compound	case	functional	remark	log10[uptake rate on W(110) / uptake rate on Si3N4] at 150 °C	log10[uptake rate on W(110) / uptake rate on Si3N4] at 250 °C	log10[uptake rate on W(110) / uptake rate on Si3N4] at 350 °C
bare W(110) versus amorphous Si3N4 with surface densities of 4.3 nm⁻² NH2 and 4.3 nm⁻² NH	initial uptake of bis(cyclopentadienyl)dimethylhafnium after the inhibitor aniline (100 Pa; a full layer wherever it stays), p_precursor = 10 Pa	transition-state theory on r2SCAN+rVV10 (no better than guessing on published processes)	this method missed its lab check on sticking probabilities; first steps on ideal surfaces, not a film's selectivity; one patch of a glass that a learned potential made; the slab has a lower form; this approach missed its lab check on selectivity; uptake on W(110) is rough	3.1	2.4	1.8